First-principles data

According to PET-OMAD-S+D3(BJ) (machine-learned potential), Cu2GaAlTe4 in I-4 has an average volume per atom of 26.0 Å^3/atom.

At the LDA level, tetragonal CoRu2Cu in No. 123 shows an electronic density of states near the Fermi level (within about 0.4 eV) of 1.324 states/eV per atom, a spin polarization P close to the Fermi level of -6.84 % and a largest on-site spin moment of 0.627 μB.

According to DD-r2SCANH, rhombohedral BaPbF6 (barium hexafluoroplumbate) in No. 166 has a computed direct band gap of 8.141 eV.

At the MS-B86bl level, hexagonal SrPd2Al3 in No. 191 shows an electronic density of states near the Fermi level (within about 0.2 eV) of 0.600 states/eV per atom.